Computed values

formula, symmetry, functional, result
hexagonal CsBC, P-6m2, PBEsol+D3(BJ), stiffness matrix element C33 218.6 GPa; stiffness matrix element C44 45.15 GPa; Poisson's ratio (Hill) 0.206; longitudinal wave velocity of the polycrystalline aggregate 6.239 km s⁻¹; polycrystalline transverse sound velocity 3.796 km s⁻¹; θD from elastic constants 515.1 K
rhombohedral ZnHg5MgTe7, R3m, DFT-PBEsol, wavenumber of the lowest-lying optical phonon at the Brillouin zone centre (negative if imaginary) 13.25 cm-1